Computed values

Compound; Symmetry; System; Theory; Result
chalcopyrite AgAlS2; -; Mg-on-Al substitution; the study of a defect (r2SCAN+rVV10, against HSE06's band edges); defect formation energy for a midgap Fermi level, minimized over the allowed atomic chemical potentials 0.20 eV
GaSBr; #29; P-on-S substitution; the study of a defect (r2SCAN+rVV10, against HSE06's band edges); defect formation energy for a midgap Fermi level, minimized over the allowed atomic chemical potentials 0.89 eV
KIrS2; #164; H interstitial defect; the study of a defect (r2SCAN, against HSE06's band edges); "defect formation energy for a midgap Fermi level, minimized over the allowed atomic chemical potentials 2.17 eV; formation energy of H_i⁺ at the VBM relative to H2 gas 0.97 eV"
CdRh2S4; Fd-3m; interstitial H; the study of a defect (r2SCAN, against HSE06's band edges); "defect formation energy for a midgap Fermi level, minimized over the allowed atomic chemical potentials 1.64 eV; ΔE_form(H_i, q = +1) at the VBM 0.67 eV"